Calculated properties

DFT-r2SCAN run on Ga₅N₂P₂As in R3m finished: DOS within ~0.2 eV of EF = 0.050 states/eV per atom
DFT-PBEsol run on ThSeF₂ in Pmmn, fixed ThSF₂ cell (remark: without LO-TO splitting) finished: highest phonon wavenumber at q = 0 (without LO–TO splitting) = 423 1/cm
DFT (LDA) run on BeZn₂S₃ in Imm2, P = 6 GPa finished: atomic volume = 15.9 Å³/atom
TASK run on In₄P₃Sb in I4̄2m finished: average electron effective mass = 0.08 m₀
DFT-r2SCAN run on GaAl₅As₆ in P3m1 finished: atomic volume = 22.9 Å³/atom
DFT-PBEsol run on Ca₃Y₂ScPt₆ in C2 finished: bulk modulus B = 89 GPa
optPBE-vdW run on AuLaO₂ in R3̄m finished: atomic volume = 19.8 Å³/atom
HISS run on Zn6HfO8 in Fm-3m finished: atomic volume = 10.6 Å³/atom
PBEsol+SOC run on Ru₃Ga in I4/mmm, fixed Mn₃Ga cell finished: DOS within ~0.2 eV of EF = 1.368 states/eV per atom
DFT-r2SCAN run on Sc₂GaN₃ in I4/mmm, +2% (001) biaxial strain, out-of-plane dimension fixed finished: E_strain = 12.18 meV atom⁻¹, mean biaxial stress (tension positive) = 8.483 GPa
DFT-PBEsol run on LaPtNiGa in R3m finished: electron-phonon resistivity at 300 K = 23.0 μΩ cm
DFT-PBEsol run on SbGa₃Se₄S₂ in Cm finished: enthalpy of formation = -0.45 eV atom⁻¹
DFT-HSE06 run on InB3As2Sb2 in P-4m2 finished: C33 = 187.7 GPa, C44 = 78.68 GPa, VRH Poisson's ratio = 0.208, hardness (Vickers, empirical estimate) = 10.56 GPa, longitudinal sound velocity vl (polycrystalline) = 5.677 km/s, speed of sound (shear waves, polycrystal) = 3.445 km/s
DFT-PBEsol run on Nb₂VRh in P4/mmm, (001) in-plane biaxial strain of +4.5% finished: atomic volume = 16.1 Å³/atom
rVV10+SOC run on PrHI₂ in P6₃/mmc finished: total magnetic moment per atom = 0.50 μ_B/atom
DFT-PBEsol run on Co₂PtNiAl₂ in P4mm finished: enthalpy of formation = -0.42 eV atom⁻¹
HSE06+BSE run on KInC₂O₆ in R3̄ finished: lowest direct exciton binding energy = 1.955 eV, lowest optically allowed excitonic transition energy = 5.157 eV, refractive index at 589 nm including excitonic effects = 1.746
SevenNet-l3i5 (machine-learned potential) run on Zn₂BiS in R3̄m (remark: without LO-TO splitting) finished: highest phonon wavenumber at q = 0 (without LO–TO splitting) = 133 1/cm
DFT-PBEsol run on CaMg₂CdO₄ in Cmmm, (001) in-plane biaxial strain of -1.5% finished: E_strain = 4.572 meV atom⁻¹, mean biaxial stress (tension positive) = -4.288 GPa
MACE-MPA-0 (machine-learned potential) run on Ba2LaFeO6 in Fm-3m (remark: not the ground state; without LO-TO splitting) finished: highest phonon wavenumber at q = 0 (without LO–TO splitting) = 556 1/cm
TM run on TiPt2Cu in I4/mmm finished: atomic volume = 14.1 Å³/atom
DFT-PBEsol run on Zn3Si2GeP6 in C2 finished: enthalpy of formation = -0.25 eV atom⁻¹
PET-OMAD-S (machine-learned potential) run on W₂Ru₂CN in Imm2 finished: lowest zone-center optical phonon frequency (negative if imaginary) = 95.85 1/cm
DFT-r2SCAN run on NiSbO₂ in C222₁, uniaxially strained by +3% along [100] finished: atomic volume = 13.8 Å³/atom